Computed values

| formula | space group | method | B0 [GPa] |
|---|---|---|---|
| Ga₇P₂As₄Sb | R3m, #160 | PET-OMAD-S (machine-learned potential) | 64 |
| Ba₂Sc₂O₅ | C2/m, #12 | MACE-MPA-0 (machine-learned potential) | 75 |